Computed values

Formula & Space group & Case & Theory & Remark & Electron affinity χ [eV] & observed \\
\hline
Na3Ca2TaO6 & Fddd, #70 & (001) slab, 14.6 Å thick film & optB88-vdW & - & 1.26 & - \\
CsGeBiBr6 & P312, #149 & (11-20) slab, 14.5 Å thick film & HSE06 & - & 3.43 & - \\
GaAl4PSb4 & Imm2 & (100) surface, 8.5 Å film & TASK & - & 3.66 & - \\
BaPt3 & R-3m & (11-20) surface, 4.5 Å film & HSEsol+SOC & doubtful & 4.38 & - \\
Al2SbBi & - & (110) surface slab, ≈9 Å thick, Bi → P substitution at the outermost Bi sites & r2SCAN & - & 4.07 & - \\
Rb2TeO2F4 & C2/m, #12 & (110) slab, 5.2 Å thick film & HISS & - & 1.17 & - \\
Ge6SiC & R3m, #160 & (11-20) slab, 9.5 Å thick film & r2SCAN & - & 4.69 & - \\
BaCrO4 & I41/amd, #141 & (110) slab, 5.6 Å thick film & HSE06 & - & 3.46 & - \\
In2SiS3 & P-1, #2 & two-dimensional crystal, number of layers: 1 & rVV10 & - & 2.98 & - \\
Ge2O3 & - & neutral Ge vacancy (3-fold site) in a sheet, 30-atom cell & GAM & doubtful & 3.67 & - \\
MgPb2I6 & C2/m & sheet, 2 layers & HSE06+D3 & - & 3.36 & - \\
CsReF6 & R-3, #148 & (11-20) slab, 8.0 Å thick film & PBEsol & - & 5.46 & - \\
MgHgTe2 & Pmn21, #31 & (100) slab, 11.5 Å thick film & LDA & - & 4.32 & - \\
SnSi8C & R3m, #160 & (11-20) slab, 3.8 Å thick film & r2SCAN & - & 4.43 & - \\
corundum-type In2O3 & R-3c, #167 & (11-20) slab, 11.0 Å thick film & TASK & - & 4.77 & In2O3 (Ia-3): electron affinity = 4.3 eV \\
HfPtS3Se & Pm & sheet, 2 layers & HSE03 & doubtful & 5.31 & - \\